Simulation summary

rhombohedral In3Ga2AsSb4 (space group No. 160), (11-20) slab, 9.0 Å thick film / DFT (PBE) / E_surf 0.36 J/m²
chalcopyrite CuGaSe2, (110) slab, 4.0 Å thick film / DFT (LDA) (remark: doubtful: it includes the strain energy of another functional's geometry) / E_surf 0.51 J/m²
ilmenite-type KSbO3, (10-11) slab, 18.2 Å thick film / PBEsol+D3 (remark: doubtful: it includes the strain energy of another functional's geometry) / E_surf 0.99 J/m²
Hf3N2 (space group R3m), (11-20) surface, 9.6 Å film / SevenNet-0 (machine-learned potential) / E_surf 1.43 J/m²